Calculated properties

(111)-oriented polar orthorhombic Hf0.5Zr0.5O2 (space group Pca2_1) between short-circuited (0001)-oriented ruthenium electrodes (6 cation planes thick, ordered alloy, hcp Ru strained to fit the film, abrupt single-domain model, polarization relative to cubic fluorite, Nb replacing the metal in the top electrode's first plane, P pointing toward the top interface) was studied in RPBE on r²SCAN+rVV10 geometries (remark: not checked against measurements; the film became distorted at an interface), where its shift of the top interface's electron barrier from the unmodified interface's equals -0.73 eV.
Within RPBE on r²SCAN+rVV10 geometries, a shorted capacitor of wurtzite Al0.67Sc0.33N (0001) between Pt(111) electrodes (8 cation planes thick, ordered alloy with zigzag chains of the rarer cation, fcc Pt strained to fit the film, abrupt single-domain model, with Ta in place of the metal of the electrode's first plane at its top interface, polarized toward the top interface) (remark: not checked against measurements; an electrode reconstructed) is found to have a shift of the top interface's electron barrier from the unmodified interface's of -0.35 eV.
Within RPBE on r²SCAN+rVV10 geometries, a zero-bias junction of FE Hf0.5Zr0.5O2(001) (Pca2_1) with Ti-terminated TiN(111) on both sides (8-cation-plane film, ordered alloy, TiN (rock salt) strained in-plane to the film, abrupt interfaces, single domain, P referenced to cubic fluorite, Al replacing the metal in the electrode's interfacial plane at the top interface, P pointing toward the top interface) (remark: not checked against measurements; electrons in the film probably pin an interface's barrier; the film became distorted at an interface; the reference film became distorted at an interface) is found to have a shift of the top interface's electron barrier from the unmodified interface's of -0.10 eV.
Within RPBE on r²SCAN+rVV10 geometries, (001)-oriented polar orthorhombic Hf0.5Zr0.5O2 (space group Pca2_1) between short-circuited (110)-oriented tungsten electrodes (8 cation planes, ordered alloy, bcc W strained to fit the film, single-domain abrupt model, P vs cubic fluorite, top-interface electrode layer of Nb instead of W, P↓ away from the top) (remark: not checked against measurements) is found to have a shift of the top interface's electron barrier from the unmodified interface's of -0.36 eV.